Calculated properties

amorphous SiO2 surface with OH at an areal density of 4.1 nm⁻², C atom (in a molecule with no bond to the surface; bonded to 3 H and C; one of 4 alike) of intact adsorbed SiH3(NiPr2), θ = 0.69 nm⁻²
functional: r²SCAN on r²SCAN+rVV10 geometries
remark: one small patch, and a learned potential made the glass; the surface is metastable, as it has a lower form; at best metastable, as a reacted form is lower
Bader charge of C (ground state): -0.01 e
Bader charge of C (with the core hole, counting its charge): -1.12 e
adsorbate's gain of Bader electrons with the core hole (which overstates the charge transfer): 0.05
range of the initial-state C 1s shifts over the like atoms (highest less lowest): 0.60 eV

(-111)-oriented monoclinic HfO2 after surface hydroxylation (2.3 × 10¹⁴ terminal and 2.3 × 10¹⁴ bridging OH groups/cm²), C atom (in C9H21O3Ti; bonded to H, O and 2 C; one of 3 alike) of the adsorbed product of the step O-H* + Ti(OiPr)4 → O-Ti(OiPr)3* + iPrOH, θ = 0.76 nm⁻²
functional: r²SCAN on r²SCAN+rVV10 geometries
remark: the product may have lower forms
Bader charge of C (ground state): 0.49 e
Bader charge of C (with the core hole, counting its charge): -0.59 e
adsorbate's gain of Bader electrons with the core hole (which overstates the charge transfer): 0.16
range of the initial-state C 1s shifts over the like atoms (highest less lowest): 0.32 eV

Ru(0001) with 1 ML of H in fcc sites, C atom (in C5H9N2, which has no bond to the surface; bonded to H, C and N; one of 2 alike) of reacted 1,3-dimethylimidazol-2-ylidene (turned into C5H9N2 (with H from the slab, with no bond to the surface)), θ = 0.99 nm⁻²
functional: r²SCAN on r²SCAN+rVV10 geometries
remark: other products may be lower
Bader charge of C (ground state): 0.32 e

4H-silicon carbide, O-C pair (O_C–C_Si), 4H phase, q = +2, Si and C lattice sites with 4 Si–C distances of 1.88–1.89 Å and 4 C–Si distances of 1.88–1.90 Å, respectively
functional: r²SCAN
Bader charge of C (mean over 2 atoms 4.0 Å from the defect's centre): -2.73 e

bare RuAl(110), C atom (bonded to F and 2 C, and to Ru of the surface; one of 2 alike) of intact adsorbed hexafluorobutadiene, coverage 1.00 per nm²
functional: r²SCAN on r²SCAN+rVV10 geometries
remark: at best metastable, as a reacted form is lower
Bader charge of C (ground state): 0.51 e
Bader charge of C (with the core hole, counting its charge): -0.52 e
adsorbate's gain of Bader electrons with the core hole (which overstates the charge transfer): 0.91

O-covered Mo(110) (0.50 ML, threefold sites, 2×1), C atom (bonded to H and 2 C) of intact adsorbed hexafluoroacetylacetone (enol), θ = 0.89 nm⁻²
functional: r²SCAN on r²SCAN+rVV10 geometries
remark: at best metastable, as a reacted form is lower
Bader charge of C (ground state): 0.13 e
Bader charge of C (with the core hole, counting its charge): -1.22 e
adsorbate's gain of Bader electrons with the core hole (which overstates the charge transfer): 0.68

Si(100)-(2×1), with one H on each dimer atom, C atom (in C4F5; bonded to 2 F and C; 2.6 Å above the adsorbate-free surface's top heavy atom) of reacted hexafluorobutadiene (split into C4F5 (on Si) and F (on Si)), coverage 0.85 per nm²
functional: r²SCAN on r²SCAN+rVV10 geometries
remark: other products may be lower
Bader charge of C (ground state): 0.98 e

distorted cubic TaN(100) without adsorbates, C atom (bonded to H and 2 C, and to Ta of the surface; C-C 1.44 to 1.52 Å, C-surface Ta 2.37 Å; one of 4 alike) of intact adsorbed aniline, θ = 0.65 nm⁻²
functional: r²SCAN on r²SCAN+rVV10 geometries
remark: the thin slab distorts; the surface is metastable, as it has a lower form
Bader charge of C (ground state): -0.16 e
Bader charge of C (with the core hole, counting its charge): -1.16 e
adsorbate's gain of Bader electrons with the core hole (which overstates the charge transfer): 0.68
range of the initial-state C 1s shifts over the like atoms (highest less lowest): 0.25 eV

gaseous tris(ethylcyclopentadienyl)yttrium (Y(EtCp)3), C atom (bonded to H, 2 C and Y; C-C 1.41 to 1.42 Å, C-Y 2.65 Å; one of 6 alike), molecule in isolation
functional: r²SCAN on r²SCAN+rVV10 geometries
Bader charge of C (ground state): -0.16 e
Bader charge of C (with the core hole, counting its charge): -1.29 e
range of the initial-state C 1s shifts over the like atoms (highest less lowest): 0.07 eV

hydroxylated (0001) surface of α-Al2O3 with a bridging OH density of 15.3 nm⁻², C atom (in a molecule with no bond to the surface; bonded to 3 F and C; one of 2 alike) of intact adsorbed hexafluoroacetylacetone (enol), θ = 0.73 nm⁻²
functional: r²SCAN on r²SCAN+rVV10 geometries
remark: at best metastable, as a reacted form is lower; less sure, as electrons probably drifted into a level that the hole pulls down
Bader charge of C (with the core hole, counting its charge): 0.91 e
adsorbate's gain of Bader electrons with the core hole (which overstates the charge transfer): 0.14

TiN(111) slab capped by a complete O plane in place of the next N plane, with one O–H bond per three capping O atoms, C atom (in C5H14AlO; bonded to H, O and 2 C) of reacted AlMe2(OiPr) (turned into C5H14AlO (with H from the slab, on O)), θ = 1.08 nm⁻²
functional: r²SCAN on r²SCAN+rVV10 geometries
remark: an idealized termination; other products may be lower; the hole is probably overscreened in this small cell
Bader charge of C (with the core hole, counting its charge): -0.59 e
adsorbate's gain of Bader electrons with the core hole (which overstates the charge transfer): 0.44